amorphous SiO2 with 4.1 OH per nm², surface O atom (bonded to Si, and to B of the adsorbate; 0.5 Å below the adsorbate-free surface's top heavy atom; one of 2 alike) beside the adsorbed product of the step O-H* + O-B(OH)2* → (O)2B(OH)* + H2O (earlier: BCl3 binds at O-H and loses Cl as HCl, then H2O replaces the grafted group's Cl with OH, releasing HCl (twice)), coverage 0.69 per nm² by HSE06 ΔSCF on r²SCAN+rVV10 geometries (remark: its lab check passed, but had no case like this; one small patch, and a learned potential made the glass; the surface is metastable, as it has a lower form; the product may have lower forms) → core-level O 1s binding energy (from the vacuum level of the adsorbate-free surface, calibrated to one measured line) 538.58 eV, core-level O 1s binding-energy shift (relative to the substrate's own line) 0.41 eV
heavily Mg-doped GaAlAs2 (P-4m2) with 6.25% substitution on the Al sublattice (6.8×10²⁰ cm⁻³), ordered alloy, periodic array of neutral dopants, at the undoped r2SCAN lattice, no spin-orbit coupling by TASK on r²SCAN geometries (remark: not checked against measurements) → Fermi level below the valence band edge 0.180 eV, Fermi level below the conduction band edge 2.149 eV
Hf0.25Zr0.75O2:Ba (Pca2₁, 6.25% cation-site substitution, 3.12% of O sites vacant for charge balance), stress-free, one quasi-random Zr23Hf7Ba2O62 cell, uniform polarization reversal with oxygen crossing the cation planes, through Pbcm by LDA (remark: the same calculation in r2SCAN+rVV10 missed its lab check; real films switch at far lower fields) → intrinsic coercive field from the path's steepest slope (forward) 16.5 MV/cm, intrinsic coercive field from the path's steepest slope (backward) 16.4 MV/cm
monoclinic (P21/c) Hf0.5Zr0.5O2 with Al on 6.25% of the cation sites and F on 3.12% of the anion sites, stress-free, one quasi-random Hf15Zr15Al2O62F2 cell by r²SCAN+rVV10 (remark: not checked against measurements) → mean optical permittivity 4.57
gaseous YCl2(NEtMe), name: dichloro(ethylmethylamido)yttrium by binary-encounter-Bethe (BEB) theory on G0W0 levels//ωB97X-D3(BJ) (remark: not checked against measurements) → total electron-impact ionization cross section at 10 eV 0.203 Å², total electron-impact ionization cross section at 12 eV 0.949 Å², total electron-impact ionization cross section at 15 eV 3.99 Å², total electron-impact ionization cross section at 20 eV 9.30 Å², total electron-impact ionization cross section at 30 eV 16.4 Å², total electron-impact ionization cross section at 50 eV 22.0 Å²
NH2/H-terminated AlN(10-10) (one NH2 on each surface Al, one H on each surface N), band of the symmetric N-H stretch of weakly hydrogen-bonded NH2 bonded to Al (2 modes per cell) at the reacting site after the step N-H* + N-Hf(NH2)3* → (N)2Hf(NH2)2* + NH3 (earlier: HfCl4 binds at N-H and loses Cl as HCl, then NH3 replaces the grafted group's Cl with NH2, releasing HCl (three times)), 0.9 nm² cell by rev-vdW-DF2 (remark: the product may have lower forms) → mean length of the stretching bonds 1.021 Å
reaction Ru(tmm)(CO)3* → Ru(tmm)(CO)2* + CO* on Ru(10-15) precovered with 8.9 NH per nm², 1.69 nm² cell, tmm: trimethylenemethane by RPBE//rev-vdW-DF2 (remark: the reactant is unbound in this method, so this means little) → activation barrier from the adsorbed reactant 0.21 eV
aqueous scission of the Si-Si bond in SiH(OH)-Si by water, assisted by NH3, on the edge of a 10-atom silicon cage terminated with H, a cluster model of Si (100), 3 further explicit waters, etchant at 1 mol/L, direct path with no adduct by r²SCAN-D4/SMD//B3LYP-D4 (remark: this method missed its lab check; the change with temperature is unreliable) → log10 of the Eyring rate per bond in s⁻¹ (80 °C, 1 mol/L of etchant) 5.9
reaction MoCp(CO)2(NO)* + O* → Mo(CO)2(NO)* + cyclo[CH(O)CHCHCHCH]* on Mo(110) precovered with 11.4 O per nm², 1.75 nm² cell by optB88-vdW//rev-vdW-DF2 (remark: the same calculation in rev-vdW-DF2 missed its lab check on clean surfaces' barriers; the layer rearranges into a higher form than its reference, and a lower one may exist; the layer rearranges into a lower form than its reference; the layer has a lower arrangement that the search missed; the path's real top is probably higher; only an estimate, as no saddle converged) → activation barrier from the separately adsorbed reactants 3.96 eV
wurtzite ZnS with Mg on 50% of the cation sites, stress-free, one quasi-random Zn24Mg24S48 cell, single domain by r²SCAN+rVV10 (remark: not checked against measurements) → piezoelectric constant d33 6.5 pm/V, piezoelectric constant d31 -3.3 pm/V, piezoelectric constant d15 -7.9 pm/V, piezoelectric constant d33,f of a clamped film (along c) 3.83 pm/V
the gas-phase protolysis SiCl(CH3)(OH)2 + H2O → SiCl(OH)3 + CH4 by ωB97M-V//ωB97X-D3(BJ) → Eckart tunneling factor at the highest transition state (100 °C) 2.8, Eckart tunneling factor at the highest transition state (200 °C) 1.8, Eckart tunneling factor at the highest transition state (300 °C) 1.5, Eckart tunneling factor at the highest transition state (400 °C) 1.3
TiF4(g) + 4 SiCl4(g) + 8 H2(g) → TiSi2(s) + 2 SiF2(g) + 16 HCl(g) by rev-vdW-DF2 (remark: this method missed its lab check, putting depositions too far uphill) → electronic reaction energy 14.06 eV, reaction free energy with each gas at 1 bar (200 °C) 9.91 eV, reaction free energy with each gas at 1 bar (300 °C) 9.06 eV, reaction free energy with each gas at 1 bar (400 °C) 8.22 eV
N on Si's site near the interface of pseudomorphic Si0.75Ge0.25 on Si(001), 2.4 Å into the Si0.75Ge0.25 from interface 1, at a site bonded to 4 Si by r2SCAN (remark: one site in one model; the same calculation in HSE06 missed its lab check) → transition level above valence band of Si0.75Ge0.25 (0/-1) 0.38 eV
Mo3Si in Pm-3n, C trapped at a vacancy of Mo, C next to 1 Si and 5 Mo by r2SCAN (remark: not checked against measurements) → binding energy of interstitial C to the vacancy (positive if they attract, without zero-point energy) 2.25 eV, binding energy of interstitial C to the vacancy (positive if they attract, with zero-point energy) 2.29 eV
cubic Y2O3 in Ia-3, aluminum–vacancy defect pair (Al_{Y}–v_{O}), charge +1, spin 1/2, on the Y site with 6 O at a mean 2.28 Å, about C1 symmetry, nucleus: Y with 5 O at 2.20 to 2.39 Å, 4.04 Å from the atom with the most spin by DD-PBE0 on HSE06 geometries (remark: hardly checked against measurements for such a metal; the orbital term is left out, and may be large; the isotropic part lacks core polarization) → isotropic ⁸⁹Y hyperfine coupling a -63.8 MHz, axial ⁸⁹Y hyperfine coupling b (A∥ = a + 2b) -5.42 MHz
gas-phase protolysis SiH(N(CH3)2)(OH)2 + H2O → Si(N(CH3)2)(OH)3 + H2 by CCSD(T)//ωB97X-D3(BJ) (remark: the same calculation in ωB97M-V missed its lab check on activation energies) → activation enthalpy at 298 K (from separated reactants, singlet path) 128.9 kJ/mol